Computed values

With transition-state theory on r²SCAN+rVV10, we obtain for H2 adsorbed on a full inhibitor layer of pivalic acid (bound by tBuCOOH → C5H9O2* + ½ H2; 3.9 per nm²) on clean (100) surface of TiN (lateral cell area: 1.78 nm²) (remark: this method missed its lab check on layers' densities and losses; the reference surface relaxed to a lower form) an Arrhenius activation energy Ea,des for desorption of the intact molecule, T = 250 °C of 0.11 eV, a base-10 logarithm of the Arrhenius A factor for non-dissociative desorption in s⁻¹ at 250 °C of 14.1, a log10(k_des/s⁻¹) for molecular desorption at 150 °C of 12.8 and a log10(k_des/s⁻¹) for molecular desorption at 250 °C of 13.0.
With transition-state theory on rev-vdW-DF2//r²SCAN+rVV10, we obtain for tetrakis(ethylmethylamido)hafnium adsorbed on hydroxylated monoclinic HfO2(-111), with 2.3 terminal OH and 2.3 bridging OH per nm² (1.31 nm² cell) (remark: not checked against measurements) an Arrhenius activation energy Ea,des for desorption of the intact molecule, T = 250 °C of 1.57 eV, a log10(k_des/s⁻¹) for molecular desorption at 150 °C of 6.5, a log10(k_des/s⁻¹) for molecular desorption at 250 °C of 10.1 and a log10(k_des/s⁻¹) for molecular desorption at 350 °C of 12.5.
Calculations on bis(cyclopentadienyl)dimethylhafnium adsorbed on a full inhibitor layer of butanal (bound by butanal → C4H7O* + ½ H2; 3.8 per nm²) on pristine Ru(0001) (lateral cell area: 1.57 nm²) with transition-state theory on optB88-vdW//r²SCAN+rVV10 (remark: not checked against measurements; with estimated vibrations) yield an Arrhenius activation energy Ea,des for desorption of the intact molecule, T = 250 °C of 0.75 eV, a log10(k_des/s⁻¹) for molecular desorption at 150 °C of 8.8, a log10(k_des/s⁻¹) for molecular desorption at 250 °C of 10.6 and a log10(k_des/s⁻¹) for molecular desorption at 350 °C of 11.7.
Calculations on WF6 adsorbed on pristine W(110) (lateral cell area: 1.13 nm²) with transition-state theory on r²SCAN+rVV10 (remark: a lower, reacted state exists) yield an Arrhenius activation energy Ea,des for desorption of the intact molecule, T = 250 °C of 2.09 eV, a base-10 logarithm of the Arrhenius A factor for non-dissociative desorption in s⁻¹ at 250 °C of 17.0, a log10(k_des/s⁻¹) for molecular desorption at 150 °C of -7.9, a log10(k_des/s⁻¹) for molecular desorption at 250 °C of -3.2, a log10(k_des/s⁻¹) for molecular desorption at 350 °C of 0.1 and a log10(k_des/s⁻¹) for molecular desorption at 450 °C of 2.4.
With transition-state theory on optB88-vdW//r²SCAN+rVV10, we obtain for bis(1-dimethylamino-2-propoxo)copper adsorbed on methylated a-SiO2 (SiOCH model) with 2.8 Si-CH3 and 1.4 OH per nm² (lateral cell area: 1.45 nm²) (remark: not checked against measurements; one patch of a glass that a learned potential made; the slab may have a lower form) an Arrhenius activation energy Ea,des for desorption of the intact molecule, T = 250 °C of 1.58 eV, a log10(k_des/s⁻¹) for molecular desorption at 150 °C of 0.3, a log10(k_des/s⁻¹) for molecular desorption at 250 °C of 3.9, a log10(k_des/s⁻¹) for molecular desorption at 350 °C of 6.4 and a log10(k_des/s⁻¹) for molecular desorption at 450 °C of 8.1.
Calculations on RuO4 adsorbed on a full inhibitor layer of butyltrihydroxysilane (bound by Si(nBu)(OH)3 → SiC4H11O3* + ½ H2; 5.4 per nm²), less one molecule per cell, on pristine Cu(111) (lateral cell area: 1.48 nm²) with transition-state theory on rev-vdW-DF2//r²SCAN+rVV10 (remark: not checked against measurements; it binds more strongly between the inhibitors; the reference layer relaxed to a lower form; with estimated vibrations) yield an Arrhenius activation energy Ea,des for desorption of the intact molecule, T = 250 °C of 0.69 eV, a log10(k_des/s⁻¹) for molecular desorption at 150 °C of 7.2, a log10(k_des/s⁻¹) for molecular desorption at 250 °C of 8.8 and a log10(k_des/s⁻¹) for molecular desorption at 350 °C of 9.8.
Calculations on tetrakis(tert-butoxo)hafnium adsorbed on bare a-Al2O3 (lateral cell area: 1.11 nm²) with transition-state theory on ωB97M-V//r²SCAN+rVV10 (remark: not checked against measurements; crowded by its periodic images; one patch of a glass that a learned potential made) yield an Arrhenius activation energy Ea,des for desorption of the intact molecule, T = 250 °C of 3.99 eV, a log10(k_des/s⁻¹) for molecular desorption at 150 °C of -24.2, a log10(k_des/s⁻¹) for molecular desorption at 250 °C of -15.1, a log10(k_des/s⁻¹) for molecular desorption at 350 °C of -9.0 and a log10(k_des/s⁻¹) for molecular desorption at 450 °C of -4.6.